Simulation summary

transition-state theory on rev-vdW-DF2//r²SCAN+rVV10 predicts that the reaction MoOF4 → MoOF3* + F* at a full inhibitor layer of acetic acid (bound by AcOH + OH* → C2H3O2* + H2O; 3.4 per nm²) on amorphous SiO2 with 4.1 OH per nm² (1.45 nm² cell, gas at 10 Pa) (remark: not checked against measurements; one patch of a glass that a learned potential made; the slab has a lower form; with estimated vibrations) has a log10(k/s⁻¹) from the adsorbed state at 400 °C of 0.8.
harmonic transition-state theory on RPBE//rev-vdW-DF2 predicts that the bond scission of adsorbed SiHCl₃ that gives SiCl₃* and H* on tungsten (110) (remark: it probably has a faster way to split; the saddle is mainly another motion than the bond's breaking) has a log10 of the reverse rate coefficient in s⁻¹ per surface site at 300 °C, for unit coverages of the reacting species of -6.3 and a log10 of the reactive sticking probability at 300 °C of -8.7.
r²SCAN+rVV10//rev-vdW-DF2 predicts that SiCl₃ on Co(0001) (remark: the same calculation in rev-vdW-DF2 missed its lab check) has an energy of formation from HCl(g), SiH₄(g) and H₂(g) of -4.03 eV.
PBEsol on HSE06 geometries predicts that the model's 53 O atoms bonded to three Hf in the amorphous HfO2 in a stack of bilayer model 2 of a-HfO₂ on top of a-SiO₂ (remark: atoms' shifts narrowly missed their lab check; one small model of the interface) has an average initial-state O 1s core-level shift relative to the mean binding energy inside the amorphous HfO₂ of -0.11 eV, a lowest initial-state contribution to the oxygen 1s chemical shift from the mean peak position inside the amorphous HfO₂ of -0.71 eV and a maximum initial-state O 1s core-level shift relative to the mean line inside the amorphous HfO₂ of 0.77 eV.
r²SCAN on r²SCAN+rVV10 geometries gives a surface Ti atom (bonded to 8 Si, and to F of the adsorbate; 0.1 Å above the adsorbate-free surface's top heavy atom) beside adsorbed atomic F on clean C54-TiSi₂(001) (surface concentration Γ = 0.64 nm⁻²) (remark: the thin slab distorts; the surface is metastable, as it has a lower form) a ground-state QTAIM charge of Ti of 1.50 e and a q_Bader(Ti) with the core hole (hole charge included) of 1.09 e.
optB88-vdW//rev-vdW-DF2 gives the surface reaction Ru(cyclo[CH₂CHCHCHCHCH])_ads → Ru_ads + cyclo[CH₂CHCHCHCHCH]_ads on Ru(0001) (remark: the same calculation in rev-vdW-DF2 missed its lab check; the path may rise further; only an estimate, as no saddle converged) a forward barrier E_a,fwd, referenced to the adsorbed reactant of 0.84 eV.
scalar-relativistic r²SCAN gives the isolated neutral Cr–Br diatomic system (lowest state found, referenced to the free atoms) (remark: not checked against measurements) an interaction energy at a separation of 1.2 Å of 47.79 eV, an interaction energy at a separation of 1.3 Å of 30.38 eV, an interaction energy at a separation of 1.4 Å of 18.89 eV, an interaction energy at a separation of 1.5 Å of 11.14 eV, an interaction energy at a separation of 1.6 Å of 5.897 eV and an interaction energy at a separation of 1.8 Å of -0.001 eV.
LAK on r²SCAN geometries gives an O atom (bonded to 4 In; 2.66 Å from the defect) (the higher in coupling of 2 such) at an O vacancy holding one H (charge -1; as H on metal; the missing O was bonded to 4 In; nearest metals In at 1.7 Å, In at 1.9 Å, In at 2.2 Å, In at 3.1 Å and In at 3.7 Å) in amorphous In-Ga-Zn-O (In:Ga:Zn = 10:1:1) (remark: such values missed their lab check; a learned potential made the glass; it may ionize in a larger cell; metals trap two of the electrons, and in HSE06 such forms are almost never as stable as charge +1) a C_Q(¹⁷O) of 2.48 MHz.